First-principles data

The reaction N-H* + WOCl4 → N-WOCl3* + HCl on amorphous Si3N4 film surface with NH2 and NH site densities of 4.3 and 4.3 nm⁻², respectively (1.16 nm² cell, gas at 10 Pa) was studied in transition-state theory on optB88-vdW//r²SCAN+rVV10 (remark: not checked against measurements; its edge-sharing tetrahedra may be unusually reactive; one patch of a glass that a learned potential made; the slab has a lower form), where its Arrhenius desorption energy E_des of the gaseous product, T = 250 °C equals 0.25 eV and its log10(k_des/s⁻¹) of the gaseous product at 250 °C equals 12.2.

The reaction C3H9OSi* + H* → C3H10OSi at a full inhibitor layer of (dimethylamino)trimethylsilane (bound by SiMe3(NMe2) + H* → SiC3H9* + C2H7N; 3.4 per nm²) on amorphous InGaZnO4 with 6.9 OH/nm² (1.16 nm² cell) was studied in transition-state theory on HSE06-D3(BJ)//r²SCAN+rVV10 (remark: r2SCAN+rVV10 missed its lab check on layers' densities and losses; one patch of a glass that a learned potential made; the slab has a lower form), where its Arrhenius desorption energy E_des of the gaseous product, T = 250 °C equals 1.38 eV and its log10(k_des/s⁻¹) of the gaseous product at 250 °C equals 4.7.

The reaction C3H9OSi* + H* → C3H10OSi at a full inhibitor layer of (diethylamino)trimethylsilane (bound by SiMe3(NEt2) + H* → SiC3H9* + C4H11N; 2.8 per nm²) on amorphous SiO2 with 4.1 OH/nm² (1.45 nm² cell) was studied in transition-state theory on ωB97M-V//r²SCAN+rVV10 (remark: r2SCAN+rVV10 missed its lab check on layers' densities and losses; one patch of a glass that a learned potential made; the slab has a lower form; with estimated vibrations), where its Arrhenius desorption energy E_des of the gaseous product, T = 250 °C equals 0.61 eV and its log10(k_des/s⁻¹) of the gaseous product at 250 °C equals 11.6.

The reaction C6H5S* + H2O → PhSH + OH* at a full inhibitor layer of benzenethiol (bound by PhSH + OH* → C6H5S* + H2O; 4.2 per nm²) on amorphous HfO2 with 6.7 OH/nm² (1.19 nm² cell, gas at 10 Pa) was studied in transition-state theory on optB88-vdW//r²SCAN+rVV10 (remark: r2SCAN+rVV10 missed its lab check on layers' densities and losses; one patch of a glass that a learned potential made; with estimated vibrations), where its Arrhenius desorption energy E_des of the gaseous product, T = 250 °C equals 0.85 eV and its log10(k_des/s⁻¹) of the gaseous product at 250 °C equals 8.7.

Within transition-state theory on r²SCAN+rVV10, the reaction O-H* + MoO2Br2 → O-MoO2Br* + HBr on amorphous Al2O3 with 7.2 OH/nm² (1.11 nm² cell, gas at 10 Pa) (remark: not checked against measurements; one patch of a glass that a learned potential made; other bonds change too; the slab has a lower form) is found to have an Arrhenius desorption energy E_des of the gaseous product, T = 250 °C of 0.43 eV, a log10 of the frequency factor for desorption of the gaseous product in s⁻¹ at 250 °C of 15.0 and a log10(k_des/s⁻¹) of the gaseous product at 250 °C of 10.8.

The reaction Ru(EtCp)2 → C14H17Ru* + H* (by C-H scission, and then H2O leaves to the gas, taking the surface's OH with it; Ru(EtCp)2 = bis(ethylcyclopentadienyl)ruthenium) on Cu2O(100) surface bearing 5.6 bridging OH groups per nm², representing the native oxide of copper (1.43 nm² cell, gas at 10 Pa) was studied in transition-state theory on optB88-vdW//r²SCAN+rVV10 (remark: not checked against measurements), where its Arrhenius desorption energy E_des of the gaseous product, T = 250 °C equals 0.40 eV and its log10(k_des/s⁻¹) of the gaseous product at 250 °C equals 12.6.

The reaction [C2H2N3]* + Ru(tmm)(CO)3 → [C2H2N3]Ru(tmm)(CO)2* + CO (Ru(tmm)(CO)3 = tricarbonyl(trimethylenemethane)ruthenium) at a full inhibitor layer of 1,2,4-triazole (bound by triazole → C2H2N3* + ½ H2; 5.6 per nm²) on bare TiN(100) slab (1.78 nm² cell, gas at 10 Pa) was studied in transition-state theory on r²SCAN+rVV10 (remark: not checked against measurements; with estimated vibrations), where its Arrhenius desorption energy E_des of the gaseous product, T = 250 °C equals 0.29 eV, its log10 of the frequency factor for desorption of the gaseous product in s⁻¹ at 250 °C equals 15.8 and its log10(k_des/s⁻¹) of the gaseous product at 250 °C equals 13.0.

The reaction O-H* + Hf(NMe2)4 → O-Hf(NMe2)3* + HNMe2 (Hf(NMe2)4 = tetrakis(dimethylamido)hafnium) at a full inhibitor layer of trimethoxy(propyl)silane (bound by Si(nPr)(OMe)3 + H* → SiC5H13O2* + CH4O; 1.6 per nm²), less one molecule per cell, on amorphous Ta2O5 with 4.7 OH/nm² (1.27 nm² cell, gas at 10 Pa) was studied in transition-state theory on rev-vdW-DF2//r²SCAN+rVV10 (remark: not checked against measurements; one patch of a glass that a learned potential made; the slab has a lower form; with estimated vibrations), where its Arrhenius desorption energy E_des of the gaseous product, T = 250 °C equals 0.58 eV and its log10(k_des/s⁻¹) of the gaseous product at 250 °C equals 12.7.

The reaction C6H5* + H2 → C6H6 + H* at a full inhibitor layer of benzenethiol (bound by PhSH → C6H5* + S* + ½ H2; 2.0 per nm²) on bare (110) face of molybdenum (1.54 nm² cell, gas at 10 Pa) was studied in transition-state theory on r²SCAN+rVV10 (remark: this method missed its lab check on layers' densities and losses), where its Arrhenius desorption energy E_des of the gaseous product, T = 250 °C equals 2.46 eV, its log10 of the frequency factor for desorption of the gaseous product in s⁻¹ at 250 °C equals 17.4 and its log10(k_des/s⁻¹) of the gaseous product at 250 °C equals -6.3.

Within transition-state theory on HSE06-D3(BJ)//r²SCAN+rVV10, the reaction O-H* + MoO2Br2 → O-MoO2Br* + HBr on hydroxylated monoclinic ZrO2(-111), with 4.5 bridging OH per nm² (1.33 nm² cell, gas at 10 Pa) (remark: not checked against measurements; with estimated vibrations) is found to have an Arrhenius desorption energy E_des of the gaseous product, T = 250 °C of 0.48 eV and a log10(k_des/s⁻¹) of the gaseous product at 250 °C of 11.9.

Within transition-state theory on rev-vdW-DF2//r²SCAN+rVV10, the reaction Ge-H* + Hf(NMe2)4 → Ge-Hf(NMe2)3* + HNMe2 (Hf(NMe2)4 = tetrakis(dimethylamido)hafnium) on Si0.5Ge0.5(100)-(2×1), with one H on each dimer atom (1.22 nm² cell, gas at 10 Pa) (remark: not checked against measurements; one random arrangement of the alloy) is found to have an Arrhenius desorption energy E_des of the gaseous product, T = 250 °C of 0.53 eV and a log10(k_des/s⁻¹) of the gaseous product at 250 °C of 13.0.

The reaction C4H7O* + H2 → butanal + H* at a full inhibitor layer of butanal (bound by butanal → C4H7O* + ½ H2; 4.0 per nm²) on bare W(110) (1.48 nm² cell, gas at 10 Pa) was studied in transition-state theory on rev-vdW-DF2//r²SCAN+rVV10 (remark: r2SCAN+rVV10 missed its lab check on layers' densities and losses), where its Arrhenius desorption energy E_des of the gaseous product, T = 250 °C equals 2.13 eV and its log10(k_des/s⁻¹) of the gaseous product at 250 °C equals -1.6.

The reaction C4H10N* + H2 → BuNH2 + H* at a full inhibitor layer of butylamine (bound by BuNH2 → C4H10N* + ½ H2; 6.1 per nm²) on bare (111) face of copper (1.48 nm² cell, gas at 10 Pa) was studied in transition-state theory on r²SCAN+rVV10 (remark: this method missed its lab check on layers' densities and losses; with estimated vibrations), where its Arrhenius desorption energy E_des of the gaseous product, T = 250 °C equals 0.88 eV, its log10 of the frequency factor for desorption of the gaseous product in s⁻¹ at 250 °C equals 18.3 and its log10(k_des/s⁻¹) of the gaseous product at 250 °C equals 9.9.

The reaction O-H* + Hf(NMe2)4 → O-Hf(NMe2)3* + HNMe2 (Hf(NMe2)4 = tetrakis(dimethylamido)hafnium) at a full inhibitor layer of butanethiol (bound by BuSH + OH* → C4H9S* + H2O; 2.7 per nm²), less one molecule per cell, on amorphous TiO2 with 4.1 OH per nm² (1.46 nm² cell, gas at 10 Pa) was studied in transition-state theory on r²SCAN+rVV10 (remark: not checked against measurements; one patch of a glass that a learned potential made; with estimated vibrations), where its Arrhenius desorption energy E_des of the gaseous product, T = 250 °C equals 0.67 eV, its log10 of the frequency factor for desorption of the gaseous product in s⁻¹ at 250 °C equals 18.0 and its log10(k_des/s⁻¹) of the gaseous product at 250 °C equals 11.6.